Simulation summary

Within r²SCAN, Sn2PdIrLa (space group No. 11) is found to have an elastic stiffness C11 of 165 GPa, an elastic stiffness C12 of 80.3 GPa, an elastic stiffness C13 of 114 GPa, an elastic stiffness C22 of 156 GPa, an elastic stiffness C23 of 106 GPa and an elastic stiffness C33 of 142 GPa.

Within r²SCAN, Pd4Sr4O11 (space group No. 1) is found to have an elastic stiffness C24 of 1.6 GPa, an elastic stiffness C25 of 3.2 GPa, an elastic stiffness C26 of 16.6 GPa, an elastic stiffness C34 of -10.1 GPa, an elastic stiffness C35 of -7.0 GPa and an elastic stiffness C36 of -2.5 GPa.

Within r2SCAN+rVV10, C22H20N2O8 (space group No. 2) is found to have an elastic stiffness C44 of 11.6 GPa, an elastic stiffness C55 of 10.8 GPa, an elastic stiffness C66 of 12.0 GPa, an elastic stiffness C14 of -4.5 GPa, an elastic stiffness C15 of -1.5 GPa and an elastic stiffness C16 of -5.4 GPa.

Within r²SCAN, ZrLa2CaO6 (space group No. 148) is found to have an elastic stiffness C15 of -13.7 GPa.

Pd7Fe (space group No. 139) was studied in r²SCAN, where its elastic stiffness C11 equals 238 GPa, its elastic stiffness C12 equals 159 GPa, its elastic stiffness C13 equals 156 GPa, its elastic stiffness C33 equals 243 GPa, its elastic stiffness C44 equals 90.1 GPa and its elastic stiffness C66 equals 90.9 GPa.

Nb2TaSe4 (space group No. 12) was studied in r²SCAN, where its elastic stiffness C11 equals 157 GPa, its elastic stiffness C12 equals 52.4 GPa, its elastic stiffness C13 equals 59.1 GPa, its elastic stiffness C22 equals 180 GPa, its elastic stiffness C23 equals 52.0 GPa and its elastic stiffness C33 equals 189 GPa.

Within r²SCAN, Ga2Rh4CrSc (space group No. 123) is found to have an elastic stiffness C11 of 319 GPa, an elastic stiffness C12 of 104 GPa, an elastic stiffness C13 of 155 GPa, an elastic stiffness C33 of 269 GPa, an elastic stiffness C44 of 102 GPa and an elastic stiffness C66 of 61.3 GPa.

W2O13P3 (space group No. 2) was studied in r2SCAN+U, where its elastic stiffness C11 equals 222 GPa, its elastic stiffness C12 equals 17.2 GPa, its elastic stiffness C13 equals 27.5 GPa, its elastic stiffness C22 equals 31.5 GPa, its elastic stiffness C23 equals 46.4 GPa and its elastic stiffness C33 equals 175 GPa.

Au3La2Sb (space group No. 69) was studied in r²SCAN, where its elastic stiffness C44 equals 32.6 GPa, its elastic stiffness C55 equals 28.7 GPa and its elastic stiffness C66 equals 24.3 GPa.

Within r²SCAN, CdS2O7 (space group No. 14) is found to have an elastic stiffness C11 of 39.6 GPa, an elastic stiffness C12 of 17.7 GPa, an elastic stiffness C13 of 5.2 GPa, an elastic stiffness C22 of 46.6 GPa, an elastic stiffness C23 of 10.0 GPa and an elastic stiffness C33 of 38.5 GPa.

Within r²SCAN, Zn6Au6La (space group No. 71) is found to have an elastic stiffness C44 of 23.8 GPa, an elastic stiffness C55 of 9.0 GPa and an elastic stiffness C66 of 6.6 GPa.

Within r²SCAN, Mg5BaSi3 (space group No. 63) is found to have an elastic stiffness C11 of 110 GPa, an elastic stiffness C12 of 6.6 GPa, an elastic stiffness C13 of 35.8 GPa, an elastic stiffness C22 of 118 GPa, an elastic stiffness C23 of 24.6 GPa and an elastic stiffness C33 of 88.7 GPa.

Within r²SCAN, Ta2CaO6 (space group No. 12) is found to have an elastic stiffness C11 of 176 GPa, an elastic stiffness C12 of 85.0 GPa, an elastic stiffness C13 of 75.9 GPa, an elastic stiffness C22 of 282 GPa, an elastic stiffness C23 of 50.7 GPa and an elastic stiffness C33 of 137 GPa.

Within r²SCAN, TaLi2O3 (space group No. 70) is found to have an elastic stiffness C11 of 222 GPa, an elastic stiffness C12 of 86.6 GPa, an elastic stiffness C13 of 57.0 GPa, an elastic stiffness C22 of 144 GPa, an elastic stiffness C23 of 90.7 GPa and an elastic stiffness C33 of 286 GPa.

Zn3GeTe2F6 (space group No. 5) was studied in r²SCAN, where its elastic stiffness C11 equals 66.4 GPa, its elastic stiffness C12 equals 31.3 GPa, its elastic stiffness C13 equals 29.0 GPa, its elastic stiffness C22 equals 74.8 GPa, its elastic stiffness C23 equals 37.4 GPa and its elastic stiffness C33 equals 84.6 GPa.

Within r²SCAN, orthorhombic Re2U is found to have an elastic stiffness C11 of 315 GPa, an elastic stiffness C12 of 179 GPa, an elastic stiffness C13 of 178 GPa, an elastic stiffness C22 of 278 GPa, an elastic stiffness C23 of 162 GPa and an elastic stiffness C33 of 190 GPa.